crystal & system & functional & remark & result \\
\hline
an extra B atom in amorphous Ta2N & in one cell, at the highest saddle of the easiest endless path, with nearby atoms N 1.55, Ta 2.19, Ta 2.20, Ta 2.31, Ta 2.33, Ta 2.34, Ta 2.77 Å away & r2SCAN & a learned potential made the glass & Bader charge of B -0.50 e; rough partial volume of B 5.5 Å³; largest displacement of a host atom (one of Ta) 0.59 Å \\
bare Ir(111) & B atom (in B2H3; bonded to 2 H and B, and to 2 Ir of the surface; one of 2 alike) of reacted B2H6 (split into B2H3 (on Ir) and 3 × H (on Ir)), coverage 0.98 per nm² & r2SCAN on r2SCAN+rVV10 geometries & other products may be lower & Bader charge of B (ground state) 1.12 e; Bader charge of B (with the core hole, counting its charge) -0.39 e; adsorbate's gain of Bader electrons with the core hole (which overstates the charge transfer) 1.36; range of the initial-state B 1s shifts over the like atoms (highest less lowest) 0.26 eV \\
beta-silicon nitride & H$_\text{i}$–B$_\text{Si}$ complex, charge 0, atom: B with 3 N at 1.47 to 1.52 Å, part of the defect & r2SCAN & - & Bader charge of B (ground state) 2.23 e \\
bare (001) surface of C54-TiSi$_2$ & B atom (in B2H6; bonded to 4 H, and to Ti of the surface) of reacted B2H6 (rearranged), coverage = 0.64/nm2 & r2SCAN on r2SCAN+rVV10 geometries & the thin slab distorts; the surface is metastable, as it has a lower form; other products may be lower & Bader charge of B (ground state) 1.72 e; Bader charge of B (with the core hole, counting its charge) -0.14 e; adsorbate's gain of Bader electrons with the core hole (which overstates the charge transfer) 0.54 \\